Simulation summary

HSE06 gives Pd2RhAl3 (P-3m1) (remark: doubtful: it includes the strain energy of another functional's geometry) an energy of mixing ΔE_mix (reference states: RhAl and PdAl, both in space group Pm-3m) of 60.79 meV per atom.